RaPbTeO6 (#149), (11-20) surface plane, 8.3 Å film / HSE / specific surface energy 0.89 J m⁻²
NbMo3S7Se (#6), Mo-site Bi (next to 6 S), 1 in 6 / GFN1-xTB (tight binding) (remark: doubtful: it relaxed to a cell whose proportions differ from the given one's by over 8%) / density of states within about 0.4 eV of the Fermi energy 0.313 states/eV per atom
BaRhPtIn2 (P4/nmm) / optB88-vdW / density of states within about 0.2 eV of the Fermi energy 0.472 states/eV per atom
Ti2NiAl3, (10-10)-oriented film, about 9 Å thick (on the ordered crystal's own axes) / HSE12 / density of states within about 0.2 eV of the Fermi energy 0.259 states/eV per atom / spin polarization near E_F -34.85 % / largest on-site spin moment 1.208 μ_B
Rh8Sn (I4/mmm) / DFT-LDA / density of states within about 0.2 eV of the Fermi energy 1.586 states/eV per atom
Au8Sb (#139), (100) surface plane, 8.9 Å film / MS0 / workfunction 5.00 eV
Hf2PdNi3Al2 (#156), neutral interstitial Pd, 32-atom cell, from the pure elements / HSE (remark: doubtful: it includes the strain energy of another functional's geometry) / E_form 0.15 eV
LaPt3Al2 (#63) / GGA-PBEsol / density of states within about 0.4 eV of the Fermi energy 0.451 states/eV per atom
beta-ZnP2 (#14), P-site Be (site 1 of 4), 1 in 32 / r²SCAN (remark: doubtful) / substitutional energy 1.70 eV
RuO2 (#136), O-site Br, 1 in 16 / BEEF-vdW / density of states within about 0.4 eV of the Fermi energy 0.671 states/eV per atom
Li2MgI4 (#65), neutral missing Li atom, 42-atom cell / r²SCAN / mean radial shift ⟨Δr⟩ of the defect's first neighbours (negative if inward) 0.055 Å / max. displacement of host atoms 0.097 Å
BaLaPd2P2 (#12) / MS-B86bl / density of states within about 0.4 eV of the Fermi energy 0.284 states/eV per atom
SrSnO3 (#74) / r²SCAN / median optical excitation energy 9.491 eV
Mg4Cd4S4TeSe3 (I4/mmm) / HSE / average volume per atom 21.3 A^3/atom
Sr3CaPd2Ni2As8 (Cm) / DFT-LDA (remark: doubtful: it includes the strain energy of another functional's geometry) / E_f -0.78 eV/atom
NaLuSe2 (R-3m), (11-20) surface, 8.0 Å film / TASK / ionization energy 5.20 eV
Ca2NBr (R-3m), (11-20) surface, 3.7 Å film / HSE06@PBE / calculated E_g 1.97 eV
WSi5C6 (#25), neutral missing C atom (site 2 of 4), 48-atom cell / r²SCAN / mean radial shift ⟨Δr⟩ of the defect's first neighbours (negative if inward) 0.064 Å / max. displacement of host atoms 0.174 Å
HfGeTe, (100)-oriented film, about 10 Å thick, with Si for the outermost Ge / HSE / calculated E_g 0.00 eV
WSTe, W-site Nb (6-fold site) in a sheet, 1 in 12 / HSE / calculated largest spacing between adjacent energy levels near the Fermi level 1.318 eV / calculated electronic gap between occupied and empty levels 0.000 eV
hexagonal ZnTiO3 / DD-r2SCANH / calculated largest spacing between adjacent energy levels near the Fermi level 5.359 eV / calculated electronic gap between occupied and empty levels 5.359 eV [expt.: band gap = 3.1 eV]
Mg2HgZn2Se5 (#119), (100) surface plane, 4.1 Å film / PBEsol+D3 / EA 3.39 eV
LaYAuZn (#216), neutral Au-on-Zn antisite, 32-atom cell / r2SCAN+SOC / density of states within about 0.4 eV of the Fermi energy 0.752 states/eV per atom
SrRh2Sn2 (#129) / r²SCAN / E_f -0.68 eV/atom
cubic BaNbO3, Nb-site W, 1 in 7 / r²SCAN / cell length a 4.091 Å / average distance from the dopant site to its 6 nearest neighbors 2.022 Å / relative change in volume per atom -0.638 %
Ca2PtSi (#160), Pt-site Al, 1 in 7 / r²SCAN (remark: doubtful) / substitutional energy 1.83 eV
Sc4HfNi5 (#123) / r²SCAN / E_f -0.47 eV/atom
PbSnSSe (#8), Se-site P (next to 2 Pb and 3 Sn), 1 in 6 / HSE / calculated largest spacing between adjacent energy levels near the Fermi level 0.731 eV / calculated electronic gap between occupied and empty levels 0.000 eV
In2AlAs3 (#186) / HSE / cell length a 4.207 Å / unit-cell parameter c 20.78 Å / crystal density 5.019 g/cm3 / mean NN distance 2.549 Å / shortest interatomic distance d_min 2.465 Å
Co2NiCu (#156), neutral missing Co atom (next to 9 Co and 3 Ni), 36-atom cell, from the pure elements / r²SCAN / E_form 1.82 eV
Nb3Te2 (#139), neutral Nb-on-Te antisite, 25-atom cell / sX-LDA / density of states within about 0.4 eV of the Fermi energy 0.554 states/eV per atom
La3Y12Sc (#123), neutral missing La atom (site 2 of 2), 32-atom cell, from the pure elements / PET-MAD-S 1.6 (machine-learned potential) / E_form 1.99 eV